Computed values

ScMo(BO3)2 (R-3) / HSE / net moment 0.00 μB per atom